Computed values

At the HSE06 ΔSCF on r2SCAN geometries level, a pair made of a F interstitial and a H interstitial in α-quartz O2Si (charge 0, atom: O with 1 H at 0.97 Å and 1 Si at 1.65 Å, 1.0 Å from the defect) (remark: such values missed their lab check) shows an O 1s core-level shift (CLS) referenced to the ideal bulk crystal of 0.57 eV.

At the HSE06 ΔSCF level, an O atom (bonded to 2 Al at 1.73 to 1.74 Å with an angle of 138°; 4.9 Å from the defect's centre; 1.8 Å into the amorphous Al2O3 from the interface) at an O vacancy (charge +2; 2.8 Å into the amorphous In3GaZn2O8 from the interface) in a stack of amorphous In3GaZn2O8 capped with amorphous Al2O3 (remark: atoms' shifts narrowly missed their lab check; one small model of the interface; includes a wider rearrangement of the stack; atoms move off their sites) shows an O 1s core-level shift (CLS) referenced to the same atom in the defect-free cell of 0.75 eV.

According to r2SCAN ΔSCF, an O atom (neighbours Ga at 1.91 Å (which has 4 O), Ga at 1.96 Å (5 O), Ga at 1.97 Å (3 O), In at 2.47 Å (6 O); 3.25 Å from the defect) at an O vacancy (charge 0; the missing O was bonded to 1 Ga and 3 Zn; nearest metals Ga at 1.5 Å, Zn at 1.5 Å, Zn at 2.6 Å, Zn at 2.7 Å and Ga at 3.6 Å) in amorphous InGaZnO4 (a-InGaZnO4) (remark: not checked against measurements; a learned potential made the glass) has an O 1s chemical shift in binding energy, referenced to the average of all O sites in the defect-free film of 0.12 eV.